AlN, chromium on the aluminum site (Cr_Al), net magnetization 1 μB (q = +2), 2 μB (q = +1) by HSE06 (remark: such values missed their lab check) -> Franck–Condon relaxation energy in charge state +2 after a vertical transition from charge state +1 0.71 eV, Huang–Rhys factor in charge state +2, starting from the geometry of charge state +1 7.9, effective phonon energy ħΩ in charge state +2, along the +2/+1 configuration coordinate 84 meV, Franck–Condon relaxation energy in charge state +1 after a vertical transition from charge state +2 0.75 eV, Huang–Rhys factor in charge state +1, starting from the geometry of charge state +2 8.4, effective phonon energy ħΩ in charge state +1, along the +2/+1 configuration coordinate 83 meV
ZrHfO₄ (Pc), iron on the hafnium site (Fe_Hf), polar orthorhombic phase, Hf and Zr in alternate (001) planes, charge +1, spin 5/2, about C1 symmetry, nucleus: O with 2 Hf at 2.02 to 2.21 Å and 1 Zr at 2.16 Å, 4.0 Å from the atom with the most spin by r2SCAN on HSE06 geometries (remark: a lower, rearranged state exists) -> ¹⁷O C_Q 1.81 MHz, N↑ − N↓ in the atom's Voronoi cell 0.095 electrons
reactant-side complex (gas-phase protolysis, TaBr₅ + CH₃SH → Ta(CH₃S)Br₄ + HBr), spin multiplicity 1 by ωB97X-D3(BJ) -> separation of the hydrogen and bromine atoms between which the reaction forms a bond 2.96 angstrom, Mayer bond order of the new H–Br bond made by the reaction 0.00
Ge:MgZnO₂ (Pmc2₁) at [Ge] = 6.6×10²⁰ cm⁻³, i.e. 3.12% of the Mg sites, ordered alloy, neutral dopants in a periodic supercell, undoped r2SCAN lattice parameters, without SOC by LAK on r2SCAN geometries (remark: not checked against measurements) -> calculated average energy of the lowest dopant band in the gap above the VB edge 0.23 eV, calculated lowest in-gap impurity band, lower edge relative to the valence band maximum 0.13 eV, calculated top of the lowest impurity band in the band gap, measured from the valence band maximum 0.32 eV, filling fraction of the lowest-lying in-gap impurity band 100 %, share on Ge of the lowest impurity band in the gap 0.0 %, share on Ge's neighbours of the lowest impurity band in the gap 21 %
oxygen vacancy (V_O) close to the interface of arsenic-terminated GaAs(001) with Al₂O₃, a-Al₂O₃ region, 4.7 Å from interface 1 (top face of As-terminated GaAs(001) facing Al₂O₃), 2-fold coordinated to Al by HSE06 (remark: one site in one model; shallow levels aren't counted) -> stable charge state across the GaAs band gap 0.00 e
Ti-N bond breaking by aqueous HCl etchant on surface-oxidized Ti nitride (surface cluster model Ti(OH)₃-NH₂), 3 extra explicit H2O, [preassociated etchant] = 1 M, via initial coordination of the entering group to the metal by r2SCAN-D4/SMD//B3LYP-D4 (remark: this method missed its lab check; the change with temperature is unreliable; the metal has fewer neighbors than in many solids, so may react far more easily than its film; the metal may hold too few waters; ωB97M-V's barriers on metals are below measured ones) -> log10 of the reaction rate per bond in 1/s from the Eyring equation at 80 °C with the preassociated etchant complex at 1 M 7.0
(597)-oriented NiSi₂ surface, fluorite structure, unreconstructed, vicinal to (111), terraces terminated by a complete Si-Ni-Si trilayer, third most stable edge termination in PBEsol at mid-range chemical potentials, lowest-coordinated atom 4-fold Ni, Si deficit of 1 per period relative to bulk plus terraces by LDA on rescaled PBEsol geometries (remark: not checked against measurements) -> work function Φ 4.74 eV
the gas-phase protolysis Sc(Me-amd)Cp2 + HCl → ScCp2Cl + HMe-amd, HMe-amd: N,N'-dimethylacetamidine, Me-amd: N,N'-dimethylacetamidinate by ωB97X-D3(BJ) -> entropy of the singlet transition state for step 1 of 2 relative to the separated reactants at 298 K and 1 bar -173.3 J/(mol K), vibrational zero-point term in H(TS) − H(separated reactants) for elementary step 1 of 2 along the singlet route 5.4 kJ/mol
adsorbate-free wurtzite-structure ZnO(101̄0), ordered monolayer of the phosphonic acid C11H23O3P (R-PO(OH)2 → RPO3H* + H*, R = undec-10-enyl, H* on a surface anion), coverage 2.39 molecules nm⁻², 2 per surface cell by BEEF-vdW on rev-vdW-DF2 geometries (remark: not checked against measurements; protons moved, so the layer isn't quite the equation's product) -> energy change per molecule on reaction of the gas with the uncoated surface (negative if energy is released) -3.51 eV
MoP (P6̄m2), migration of the vanadium interstitial by PBEsol on r2SCAN geometries (remark: not checked against measurements) -> activation energy for migration in the [001] direction 0.88 eV, activation energy for migration in three dimensions 1.46 eV, solution energy at the highest saddle point, relative to bulk V 6.01 eV
AlN with dual cation substitution by In (12.5%) and Gd (12.5%) in the layered-hexagonal (h-BN-type) phase, layers held planar, no applied stress, one SQS realization with cell contents Al₃₆In₆Gd₆N₄₈ by PBEsol (remark: not checked against measurements) -> a 3.444 angstrom, lattice constant c 4.429 angstrom
perovskite (SrHfO₃)_8 cell with 1 Sr missing and W occupying 1 of the Hf positions, stress-free P1 cell, most stable ordering found, pseudocubic frame with a ≤ b ≤ c, single-domain state at 0 K, strain held fixed by PBEsol (remark: the same calculation in r2SCAN+rVV10 missed its lab check; the cell is polar, so this may be a frozen ferroelectric's response) -> smallest principal component of the static permittivity tensor 31.9, second-largest principal static dielectric constant 40.9, static dielectric constant κ along the highest-permittivity principal axis 44.3
bare GaN(101̄0) surface, surface Ga atom (bonded to 3 N, and to C of the adsorbate; 0.1 Å below the adsorbate-free surface's top heavy atom) beside intact adsorbed acetylacetone (enol), areal coverage of 1.01 per square nanometer by r2SCAN ΔSCF on r2SCAN+rVV10 geometries (remark: its lab check passed, but had no case like this; its calibration, in a metal, may not carry over; at best metastable, as a reacted form is lower) -> Ga 2p3/2 binding energy (referenced to the vacuum level of the adsorbate-free surface, calibrated to one measured line) 1122.03 eV
amorphous Ga-Zn mixed oxide with a molar Ga-to-Zn ratio of 1:1, Ga atom (neighbours O at 1.83, 1.85, 1.86 and 1.98 Å; nearest metal Zn at 3.01 Å; 3.7 Å from the defect) at interstitial H (charge +1; as a hydroxyl; nearest metals Ga at 2.4 Å, Zn at 2.4 Å, Ga at 3.0 Å, Zn at 3.1 Å and Zn at 3.5 Å) by r²SCAN (remark: such values missed their lab check; a learned potential made the glass) -> nuclear quadrupole coupling constant C_Q of ⁷¹Ga 22.4 MHz, EFG asymmetry parameter η 0.66
amorphous In-Ga oxide (In:Ga = 1:2), nearest metal to an H on metal at interstitial H (charge -1) by LAK ΔSCF on r2SCAN geometries (remark: not checked against measurements; a learned potential made the glass; without the cell's charged background, about 0.2 eV higher per unit of positive charge; some sites include a lasting rearrangement of the glass; most sites probably have a lower form) -> In 3d binding energy minus its mean value in the defect-free film (minimum over 10 In sites) -0.75 eV, In 3d BE shift vs. the defect-free film's In mean (highest of 10 sites occupied by In) 0.31 eV, site-averaged indium 3d core-electron binding energy shift (ΔCEBE) for the 3 sites bonded to 4 oxygen and 1 hydrogen atoms, relative to the indium mean in the defect-free film -0.02 eV, site-averaged indium 3d core-electron binding energy shift (ΔCEBE) for the 6 sites bonded to 5 oxygen and 1 hydrogen atoms, relative to the indium mean in the defect-free film -0.20 eV
InSb, ruthenium on the indium site (Ru_In) by HSE06 (remark: an unsure finite-size correction; unreliable, as a larger cell changes the relaxation energy greatly; this method missed its lab check on levels) -> d_FC (hole capture, initial charge state 0) 0.17 eV, average vibrational quantum for hole capture by a center of charge 0 15 meV